First-principles data

r²SCAN predicts that Re3Se4Br in P21/c, #14 has an electron density-of-states effective mass of 5.5 m_0, an effective density of states at the conduction band edge at room temperature of 3.2e+20 per cm³, an energy separation between the two lowest conduction bands of 0.00 eV, a hole effective mass mp* of 3.4 m_0, a hole density-of-states effective mass of 7.6 m_0 and an effective density of states for holes at room temperature of 5.3e+20 per cm³. r²SCAN+rVV10 gives the yttrium gold telluride YAuTe2 in Cm, #8 an electron density-of-states effective mass of 1.7 m_0, an effective density of states at the conduction band edge at room temperature of 5.7e+19 per cm³, an energy separation between the two lowest conduction bands of 0.41 eV, a hole effective mass mp* of 0.51 m_0, a hole density-of-states effective mass of 1.1 m_0 and an effective density of states for holes at room temperature of 2.8e+19 per cm³. r²SCAN+rVV10 gives Ba2AsI in R-3m an electron density-of-states effective mass of 1.1 m_0, an effective density of states at the conduction band edge at room temperature of 2.8e+19 per cm³, an energy separation between the two lowest conduction bands of 1.83 eV, a hole effective mass mp* of 3.9 m_0, a hole density-of-states effective mass of 8.4 m_0 and an effective density of states for holes at room temperature of 6.1e+20 per cm³. r²SCAN+rVV10 gives Ca3AsP in P21/c, #14 an electron density-of-states effective mass of 0.60 m_0, an effective density of states at the conduction band edge at room temperature of 1.2e+19 per cm³, an energy separation between the two lowest conduction bands of 0.14 eV, a hole effective mass mp* of 1.0 m_0, a hole density-of-states effective mass of 1.9 m_0 and an effective density of states for holes at room temperature of 6.4e+19 per cm³. r²SCAN predicts that the potassium strontium protactinium oxide K2SrPa2O7 in I4/mmm, #139 has an electron density-of-states effective mass of 11 m_0, an effective density of states at the conduction band edge at room temperature of 8.8e+20 per cm³, an energy separation between the two lowest conduction bands of 0.01 eV, a hole effective mass mp* of 5.2 m_0, a hole density-of-states effective mass of 6.0 m_0 and an effective density of states for holes at room temperature of 3.7e+20 per cm³. r²SCAN+rVV10 gives NaMnBi intermetallic in P4/nmm, #129 an electron density-of-states effective mass of 2.2 m_0, an effective density of states at the conduction band edge at room temperature of 8.3e+19 per cm³, an energy of the next same-spin conduction band above the lowest conduction band of 0.00 eV, a hole effective mass mp* of 0.47 m_0, a hole density-of-states effective mass of 2.2 m_0 and an effective density of states for holes at room temperature of 8e+19 per cm³. r²SCAN+U+rVV10 gives K2VI4Br2 in C2/m, #12 an electron density-of-states effective mass of 4.4 m_0, an effective density of states at the conduction band edge at room temperature of 2.3e+20 per cm³, an energy of the next same-spin conduction band above the lowest conduction band of 0.00 eV, an energy separation to the opposite-spin conduction band minimum of 1.05 eV, a hole effective mass mp* of 0.94 m_0 and a hole density-of-states effective mass of 1.3 m_0. r²SCAN+rVV10 gives C2H12MoN6O4 in P21/m an electron density-of-states effective mass of 17 m_0, an effective density of states at the conduction band edge at room temperature of 1.8e+21 per cm³, an energy separation between the two lowest conduction bands of 0.00 eV, a hole effective mass mp* of 4.5 m_0, a hole density-of-states effective mass of 7.7 m_0 and an effective density of states for holes at room temperature of 5.4e+20 per cm³. r²SCAN+rVV10 gives Cs2Rb2KCuSb2 in R-3m, #166 an electron density-of-states effective mass of 0.24 m_0, an effective density of states at the conduction band edge at room temperature of 2.9e+18 per cm³, an energy separation between the two lowest conduction bands of 0.61 eV, a hole effective mass mp* of 3.5 m_0, a hole density-of-states effective mass of 8.0 m_0 and an effective density of states for holes at room temperature of 5.6e+20 per cm³. r²SCAN+rVV10 gives C14H20N6NiS4 in P-1, #2 an electron density-of-states effective mass of 11 m_0, an effective density of states at the conduction band edge at room temperature of 8.9e+20 per cm³, an energy separation between the two lowest conduction bands of 0.07 eV, a hole effective mass mp* of 16 m_0, a hole density-of-states effective mass of 9.7 m_0 and an effective density of states for holes at room temperature of 7.6e+20 per cm³. r²SCAN+rVV10 gives the cesium plutonium bromide CsPu2Br6 in C2/m, #12 an electron density-of-states effective mass of 8.6 m_0, an effective density of states at the conduction band edge at room temperature of 6.3e+20 per cm³, an energy of the next same-spin conduction band above the lowest conduction band of 0.05 eV, an energy separation to the opposite-spin conduction band minimum of 1.46 eV, a hole density-of-states effective mass of 16 m_0 and an effective density of states for holes at room temperature of 1.6e+21 per cm³. r²SCAN+rVV10 predicts that the cesium titanium selenide Cs2TiSe3 in C2/m, #12 has an electron density-of-states effective mass of 8.3 m_0, an effective density of states at the conduction band edge at room temperature of 6e+20 per cm³, an energy separation between the two lowest conduction bands of 0.73 eV, a hole effective mass mp* of 5.3 m_0, a hole density-of-states effective mass of 7.5 m_0 and an effective density of states for holes at room temperature of 5.1e+20 per cm³. r²SCAN predicts that CaAlIO6 in P-31c has an electron density-of-states effective mass of 0.73 m_0, an effective density of states at the conduction band edge at room temperature of 1.6e+19 per cm³, an energy separation between the two lowest conduction bands of 0.28 eV, a hole effective mass mp* of 8.8 m_0, a hole density-of-states effective mass of 26 m_0 and an effective density of states for holes at room temperature of 3.3e+21 per cm³. r²SCAN+rVV10 gives C5H12N2S in C2/c, #15 an electron density-of-states effective mass of 6.2 m_0, an effective density of states at the conduction band edge at room temperature of 3.8e+20 per cm³, an energy separation between the two lowest conduction bands of 0.07 eV, a hole effective mass mp* of 1.7 m_0, a hole density-of-states effective mass of 2.5 m_0 and an effective density of states for holes at room temperature of 1e+20 per cm³. r²SCAN+rVV10 predicts that CH6LiN5O5 in P21/c, #14 has an electron density-of-states effective mass of 30 m_0, an effective density of states at the conduction band edge at room temperature of 4.1e+21 per cm³, an energy separation between the two lowest conduction bands of 0.00 eV, a hole effective mass mp* of 21 m_0, a hole density-of-states effective mass of 20 m_0 and an effective density of states for holes at room temperature of 2.2e+21 per cm³. r²SCAN gives the francium magnesium hydride Fr3Mg2H7 in I4/mmm, #139 an electron density-of-states effective mass of 1.2 m_0, an effective density of states at the conduction band edge at room temperature of 3.3e+19 per cm³, an energy separation between the two lowest conduction bands of 1.00 eV, a hole effective mass mp* of 1.2 m_0, a hole density-of-states effective mass of 3.5 m_0 and an effective density of states for holes at room temperature of 1.6e+20 per cm³. r²SCAN predicts that Y3AlVS7 in P63 has an electron density-of-states effective mass of 2.7 m_0, an effective density of states at the conduction band edge at room temperature of 1.1e+20 per cm³, an energy of the next same-spin conduction band above the lowest conduction band of 0.04 eV, a hole effective mass mp* of 2.3 m_0, a hole density-of-states effective mass of 4.7 m_0 and an effective density of states for holes at room temperature of 2.5e+20 per cm³. r²SCAN predicts that Y6Al2SiS14 in P3, #143 has an electron density-of-states effective mass of 2.9 m_0, an effective density of states at the conduction band edge at room temperature of 1.2e+20 per cm³, an energy separation between the two lowest conduction bands of 0.12 eV, a hole effective mass mp* of 2.6 m_0, a hole density-of-states effective mass of 4.1 m_0 and an effective density of states for holes at room temperature of 2.1e+20 per cm³. r²SCAN predicts that Ba2Bi2CuMgF14 in C2/c, #15 has an electron density-of-states effective mass of 15 m_0, an effective density of states at the conduction band edge at room temperature of 1.5e+21 per cm³, an energy of the next same-spin conduction band above the lowest conduction band of 0.00 eV, an energy separation to the opposite-spin conduction band minimum of 2.84 eV, a hole density-of-states effective mass of 18 m_0 and an effective density of states for holes at room temperature of 1.9e+21 per cm³. r²SCAN+rVV10 predicts that C15H18O3S in P21, #4 has an electron density-of-states effective mass of 8.3 m_0, an effective density of states at the conduction band edge at room temperature of 6e+20 per cm³, an energy separation between the two lowest conduction bands of 0.00 eV, a hole effective mass mp* of 4.9 m_0, a hole density-of-states effective mass of 4.3 m_0 and an effective density of states for holes at room temperature of 2.3e+20 per cm³. r²SCAN gives CuCmO2 in R-3m an electron density-of-states effective mass of 0.74 m_0, an effective density of states at the conduction band edge at room temperature of 1.6e+19 per cm³, an energy of the next same-spin conduction band above the lowest conduction band of 0.36 eV, a hole effective mass mp* of 3.9 m_0, a hole density-of-states effective mass of 11 m_0 and an effective density of states for holes at room temperature of 8.8e+20 per cm³. r²SCAN+U+rVV10 gives the thallium indium chromium chloride Tl2InCrCl6 in R-3, #148 an electron density-of-states effective mass of 5.6 m_0, an effective density of states at the conduction band edge at room temperature of 3.3e+20 per cm³, an energy of the next same-spin conduction band above the lowest conduction band of 0.05 eV, a hole effective mass mp* of 1.2 m_0, a hole density-of-states effective mass of 2.3 m_0 and an effective density of states for holes at room temperature of 8.6e+19 per cm³. r²SCAN+rVV10 predicts that TlScCl4 in P2/c has an electron density-of-states effective mass of 5.5 m_0, an effective density of states at the conduction band edge at room temperature of 3.3e+20 per cm³, an energy separation between the two lowest conduction bands of 0.00 eV, a hole effective mass mp* of 1.3 m_0, a hole density-of-states effective mass of 1.8 m_0 and an effective density of states for holes at room temperature of 5.8e+19 per cm³. r²SCAN+rVV10 gives the rubidium telluride Rb2Te5 in C2/m, #12 an electron density-of-states effective mass of 1.1 m_0, an effective density of states at the conduction band edge at room temperature of 2.8e+19 per cm³, an energy separation between the two lowest conduction bands of 0.56 eV, a hole effective mass mp* of 0.36 m_0, a hole density-of-states effective mass of 0.41 m_0 and an effective density of states for holes at room temperature of 6.7e+18 per cm³.